r²SCAN+rVV10 run on GaInCu2Te2Se2(110) surface in C2, monoclinic, top layer Cu, then Se, from the bulk band edges finished: ionization potential = 4.95 eV
r²SCAN with HSE06 band edges run on pyrochlore-type scandium disilicate, interstitial Sc (Sc_i) (remark: further charges may be stable) finished: emission width at 300 K (hole capture at charge +2) = 0.59 eV